Computed values

When C4Cl6 (C2/m) is calculated with HSE06+D3(BJ), the calculated E$_g$ is 5.64 eV.

We ran PBEsol+DMFT on VPt$_3$ (P6$_3$/mmc, hexagonal) and found that its calculated E$_g$ is 0.00 eV.

When Al$_5$NPAs$_3$ (R3m, rhombohedral) (at 3 GPa) is calculated with DFT-PBEsol, the calculated E$_g$ is 0.00 eV.

We ran AM05 on Pd$_2$AgCu$_2$In (P-6m2, hexagonal) and found that its calculated E$_g$ is 0.00 eV.